Calculated properties

- MgCdSi2AsP3 (P1): r²SCAN calculated least direct gap 1.66 eV
- Re$_{2}$AgB$_{3}$ (P$\bar{3}$m1): PBEsol density 13.21 g/cm³, energy above competing phases 43 meV/atom, states at Fermi level 0.27 per eV per atom
- KBa5Bi6O18 (P3): r²SCAN, for the best-conducting or the mean polarisation energy of the lowest plasmon for the best-conducting or the mean polarisation 0.60 eV
- Mg$_{4}$CdS$_{5}$ (R$\bar{3}$m): r²SCAN magnetic moment 0.00 μB/atom
- GeB$_{2}$Te (I$\bar{4}$2d): r²SCAN magnetic moment 0.00 μB/atom
- Gd$_{2}$Ge$_{2}$O$_{7}$ (Fd$\bar{3}$m), temperature: 300: Boltzmann equation in PET-OMat, on a structure that the potential relaxed and DFT didn't (remark: without scattering by spins) lattice thermal conductivity along b at 300 K by the Boltzmann equation in a learned potential 4.22 W/(m K), lattice thermal conductivity along c at 300 K by the Boltzmann equation in a learned potential 4.22 W/(m K)
- LiIn$_{3}$As$_{2}$Se$_{2}$ (P$\bar{4}$m2), bands: hse06, direction: fastest, kelvin: 300, field: 100, length: 50: ensemble Monte Carlo (on r²SCAN's valleys corrected by HSE06) mean velocity of electrons over their first 50 nm at 100 kV/cm 4.47 10⁷ cm/s, electron mobility along the field by Monte Carlo 2100 cm²/(V s)
- LaTiTaO$_{6}$ (P312): r²SCAN, of the electrons alone, at long wavelengths birefringence 0.209, refractive index 2.132
- LaNb$_{7}$O$_{19}$ (P1), temperature: 300: r²SCAN lattice thermal conductivity in its best direction at 300 K by the Boltzmann equation in r2SCAN 4.06 W/(m K), mean lattice thermal conductivity with one isotope of each element at 300 K by the Boltzmann equation in r2SCAN 2.68 W/(m K), share of the heat-carrying phonons' scattering that is by four-phonon collisions at 300 K by the Boltzmann equation in r2SCAN 8.9 %, free path beyond which half of the heat is carried at 300 K by the Boltzmann equation in r2SCAN 9.4 nm, lattice thermal conductivity along a at 300 K by the Boltzmann equation in r2SCAN 1.83 W/(m K), lattice thermal conductivity along b at 300 K by the Boltzmann equation in r2SCAN 4.06 W/(m K)
- NaLi$_{3}$Be$_{2}$F$_{8}$ (Pmma), (013) facet: r²SCAN surface energy 0.38 J/m2
- CaC2-type BaO$_{2}$: the Bethe-Salpeter equation (on r²SCAN's bands, from G0W0's gap) calculated photon energy of the first bright exciton (counted from G0W0's gap) 4.13 eV
- RaTe (Fm$\bar{3}$m): r²SCAN+rVV10 shear modulus 17 GPa, Young's modulus 43 GPa
- Sr$_{3}$Ti$_{2}$Si(BO$_{3}$)$_{6}$ (P$\bar{1}$): r²SCAN formation energy -3.00 eV/atom
- TcTeSe (F$\bar{4}$3m): r²SCAN+rVV10 density 7.56 g/cm³, energy above competing phases -42 meV/atom, cohesive energy 4.44 eV/atom
- Cs$_{3}$NiO$_{3}$ (P2$_{1}$/c): r²SCAN+U bulk modulus 30 GPa
- LiTlSe (P3m1): r²SCAN+rVV10 calculated least direct gap 1.65 eV